Relaxed structures from a DFT study of Hf on Al's site next to Zr on Al's site in AlN (P63mc)

They can include metastable forms, forms that only their symmetry keeps from distorting, and reference structures, such as a clean host or a free molecule. Many lattices were held, and may come from another functional. Learned potentials proposed many of the starting structures, and made any amorphous part.

A supercell with the defect (78 Al, 1 Hf, 80 N and 1 Zr atoms, net moment 2 μB), relaxed in HSE06:
160
Lattice="-12.4285 0 0 6.2142 -5.3817 9.9579 -1.5536 13.4542 0" pbc="T T T"
Al -9.316 1.792 0.002
Al -6.213 1.793 0.002
Al -6.218 7.189 0.002
Al -1.553 9.87 0.006
Al -3.1 12.544 0.008
Al -12.423 12.554 0.003
N -10.865 -0.907 1.902
N -7.762 -0.891 1.901
N -4.68 -0.939 1.891
N -1.535 -0.93 1.908
N -3.102 1.603 1.852
N -9.314 1.79 1.906
N -6.204 1.799 1.908
N 0.013 1.759 1.877
N -10.818 4.49 1.874
N -7.788 4.493 1.889
N -4.811 4.583 1.852
N -1.342 4.611 1.874
N -9.319 7.18 1.898
N -6.228 7.206 1.902
N -3.125 7.202 1.873
N 0.043 7.233 1.88
N -10.859 9.886 1.895
N -7.78 9.863 1.888
N -4.668 9.871 1.894
N -1.546 9.865 1.907
Hf -3.101 3.588 2.405
Al -4.689 0.828 2.501
Al -10.858 0.878 2.494
Al -7.763 0.894 2.498
Al -1.521 0.852 2.508
Al 0.107 3.547 2.452
Al -9.307 3.587 2.494
Al -6.272 3.598 2.503
Al -10.871 6.279 2.476
Al -7.77 6.286 2.483
Al -4.678 6.33 2.506
Al -1.529 6.401 2.452
Al -9.324 8.969 2.484
Al -6.226 8.987 2.484
Al -3.113 8.992 2.485
Al 0.025 9.001 2.495
Al -7.782 11.641 2.49
Al -10.862 11.666 2.494
Al -4.662 11.656 2.487
Al -1.537 11.65 2.499
N 0.219 3.474 4.328
N -1.535 6.541 4.329
N -9.304 -1.79 4.398
N -6.232 -1.818 4.395
N -3.114 -1.789 4.39
N 0.01 -1.789 4.401
N -4.708 0.822 4.391
N -7.766 0.888 4.398
N -1.555 0.889 4.407
N 1.582 0.852 4.394
N -9.29 3.582 4.39
N -6.284 3.586 4.391
N -7.769 6.284 4.388
N -4.664 6.284 4.408
N 1.552 6.277 4.385
N -9.324 8.966 4.393
N -6.218 8.976 4.388
N -3.128 9.018 4.382
N 0.033 9.027 4.397
N -3.416 3.403 4.472
Zr -1.598 4.466 4.645
Al -7.765 -0.898 4.992
Al -4.683 -0.938 4.987
Al -1.552 -0.911 4.985
Al 1.573 -0.919 4.997
Al -3.17 1.684 5.029
Al 0.039 1.743 4.981
Al -9.315 1.791 4.975
Al -6.217 1.792 4.978
Al -7.786 4.495 4.992
Al -4.774 4.486 5.03
Al 1.615 4.483 4.99
Al -9.321 7.175 4.973
Al -6.224 7.187 4.984
Al -3.127 7.242 4.983
Al 0.039 7.246 4.986
Al -7.774 9.853 4.98
Al -4.673 9.881 4.98
Al -1.552 9.871 4.975
Al 1.576 9.889 4.997
N -6.212 -3.597 6.878
N -3.108 -3.59 6.879
N -0.001 -3.592 6.874
N 3.114 -3.578 6.911
N -7.768 -0.899 6.906
N -4.664 -0.912 6.883
N -1.551 -0.905 6.88
N 1.567 -0.907 6.909
N -6.211 1.797 6.88
N -3.116 1.754 6.912
N -0.001 1.785 6.874
N 3.107 1.799 6.876
N -7.778 4.49 6.888
N -4.694 4.497 6.912
N -1.576 4.473 6.895
N 1.553 4.487 6.883
N -9.323 7.17 6.872
N -6.22 7.179 6.882
N -3.114 7.185 6.878
N 0.006 7.18 6.88
Al -3.123 3.578 7.447
Al -6.208 -1.808 7.467
Al -3.104 -1.8 7.467
Al -0.003 -1.803 7.462
Al 3.118 -1.791 7.516
Al -7.766 0.91 7.461
Al -4.672 0.882 7.481
Al -1.55 0.888 7.477
Al 1.555 0.905 7.46
Al -6.23 3.591 7.484
Al -0.017 3.59 7.453
Al 3.102 3.593 7.473
Al -7.769 6.281 7.474
Al -4.664 6.288 7.477
Al -1.56 6.268 7.45
Al 1.552 6.279 7.47
Al -6.21 8.967 7.469
Al -3.107 8.972 7.473
Al -0.006 8.967 7.465
Al 3.116 8.957 7.462
N 1.55 0.917 9.349
N -4.649 -4.49 9.366
N -1.549 -4.482 9.373
N 1.542 -4.494 9.358
N 4.677 -4.504 9.352
N -6.191 -1.808 9.36
N -3.097 -1.801 9.359
N -0.008 -1.801 9.355
N -4.664 0.892 9.371
N -1.548 0.896 9.375
N 4.666 0.926 9.357
N -6.217 3.601 9.372
N -3.119 3.581 9.361
N -0.002 3.592 9.36
N 3.106 3.601 9.367
N -7.763 6.279 9.372
N -4.656 6.287 9.373
N -1.56 6.279 9.357
N 1.555 6.283 9.37
N 3.124 -1.787 9.482
Al 3.113 -3.652 9.924
Al -6.204 -3.606 9.943
Al -4.638 -0.899 9.948
Al 1.506 -0.862 9.923
Al 4.736 -0.853 9.939
Al 3.1 1.81 9.94
Al -1.565 4.481 9.936
Al -1.557 -0.897 9.955
Al -6.199 1.815 9.953
Al -3.108 1.795 9.954
Al -4.657 4.491 9.952
Al 1.546 4.488 9.952
Al -3.103 7.177 9.957
Al -0.01 7.161 9.951

A supercell with the defect (78 Al, 1 Hf, 80 N and 1 Zr atoms), relaxed in HSE06:
160
Lattice="-12.4285 0 0 6.2142 -5.3817 9.9579 -1.5536 13.4542 0" pbc="T T T"
Al -9.314 1.792 0.003
Al -6.209 1.796 0.005
Al -6.218 7.189 0.002
Al -1.552 9.87 0.003
Al -3.101 12.542 0.004
Al -12.422 12.554 0.003
Al -9.316 12.561 0.001
N -10.864 -0.909 1.902
N -7.76 -0.889 1.902
N -4.677 -0.935 1.893
N -1.535 -0.936 1.905
N -3.091 1.606 1.859
N -9.31 1.789 1.906
N -6.197 1.801 1.91
N 0.018 1.756 1.874
N -10.809 4.49 1.87
N -7.781 4.493 1.891
N -4.801 4.589 1.858
N -1.334 4.613 1.885
N -9.321 7.179 1.898
N -6.232 7.208 1.902
N -3.127 7.205 1.87
N 0.046 7.238 1.876
N -10.858 9.887 1.894
N -7.78 9.866 1.888
N -4.67 9.872 1.893
N -1.546 9.864 1.905
Al 0.119 3.548 2.44
Hf -3.101 3.587 2.417
Al -1.523 6.409 2.442
Al -4.681 0.833 2.505
Al -1.514 0.842 2.505
Al -10.853 0.875 2.494
Al -7.758 0.896 2.499
Al -9.3 3.585 2.494
Al -6.263 3.6 2.507
Al -10.874 6.278 2.474
Al -7.772 6.286 2.483
Al -4.683 6.339 2.505
Al -9.324 8.97 2.483
Al -6.228 8.989 2.484
Al -3.115 8.994 2.484
Al 0.027 9.005 2.493
Al -7.78 11.644 2.49
Al -1.536 11.648 2.498
Al -10.86 11.666 2.494
Al -4.663 11.656 2.488
N 0.219 3.453 4.318
N -1.554 6.551 4.32
N -9.301 -1.792 4.398
N -6.23 -1.816 4.396
N -3.115 -1.787 4.39
N 0.01 -1.789 4.401
N -4.701 0.826 4.394
N 1.587 0.846 4.395
N -7.76 0.889 4.399
N -1.553 0.887 4.404
N -9.287 3.579 4.39
N -6.277 3.588 4.394
N -7.774 6.283 4.388
N -4.668 6.287 4.406
N 1.541 6.272 4.383
N -9.326 8.964 4.393
N -6.221 8.976 4.388
N -3.132 9.024 4.382
N 0.031 9.028 4.396
N -3.396 3.415 4.482
Zr -1.552 4.492 4.642
Al -7.762 -0.897 4.994
Al -4.682 -0.934 4.989
Al -1.552 -0.911 4.985
Al 1.576 -0.924 4.998
Al -3.165 1.695 5.031
Al 0.042 1.729 4.983
Al -9.311 1.787 4.977
Al -6.211 1.795 4.981
Al -7.782 4.493 4.992
Al -4.762 4.485 5.033
Al 1.614 4.475 4.986
Al -9.328 7.172 4.971
Al -6.229 7.186 4.984
Al -3.14 7.25 4.985
Al 0.03 7.248 4.983
Al -7.776 9.854 4.981
Al -4.678 9.884 4.981
Al -1.554 9.872 4.976
Al 1.575 9.888 4.998
N -6.214 -3.597 6.88
N -3.109 -3.589 6.879
N -0.001 -3.592 6.875
N 3.114 -3.578 6.911
N -7.766 -0.899 6.907
N -4.663 -0.912 6.886
N -1.55 -0.906 6.881
N 1.569 -0.909 6.91
N -6.21 1.798 6.883
N -3.112 1.756 6.913
N 0.001 1.783 6.875
N 3.109 1.796 6.878
N -7.777 4.489 6.887
N -4.69 4.5 6.914
N -1.572 4.476 6.903
N 1.553 4.483 6.879
N -9.327 7.167 6.871
N -6.222 7.178 6.881
N -3.115 7.187 6.879
N 0.002 7.182 6.877
Al -3.117 3.581 7.442
Al -6.208 -1.808 7.47
Al -3.103 -1.8 7.468
Al -0.001 -1.803 7.465
Al 3.12 -1.792 7.519
Al -7.764 0.908 7.464
Al -4.669 0.884 7.48
Al -1.548 0.888 7.479
Al 1.556 0.903 7.462
Al -6.227 3.592 7.483
Al -0.016 3.59 7.455
Al 3.103 3.592 7.471
Al -7.771 6.28 7.472
Al -4.665 6.29 7.478
Al -1.56 6.269 7.454
Al 1.548 6.276 7.466
Al -6.21 8.967 7.468
Al -3.107 8.974 7.475
Al -0.006 8.969 7.467
Al 3.114 8.955 7.462
N -4.646 -4.491 9.364
N -1.546 -4.479 9.375
N 1.547 -4.491 9.361
N 4.677 -4.505 9.352
N -6.189 -1.809 9.363
N -3.093 -1.801 9.36
N -0.003 -1.799 9.359
N -4.662 0.893 9.37
N -1.547 0.895 9.376
N 1.551 0.917 9.351
N 4.667 0.926 9.361
N -6.215 3.603 9.371
N -3.118 3.582 9.361
N -0.001 3.592 9.361
N 3.106 3.603 9.365
N -7.762 6.28 9.37
N -4.655 6.29 9.374
N -1.559 6.283 9.359
N 1.553 6.282 9.366
N 3.129 -1.786 9.482
Al -6.202 -3.609 9.94
Al 3.117 -3.648 9.93
Al -4.634 -0.898 9.944
Al 1.513 -0.862 9.929
Al 4.738 -0.853 9.949
Al -6.196 1.817 9.949
Al 3.1 1.812 9.938
Al -1.564 4.483 9.935
Al -1.553 -0.897 9.957
Al -3.107 1.797 9.953
Al -4.654 4.492 9.95
Al 1.546 4.488 9.952
Al -0.008 7.164 9.953
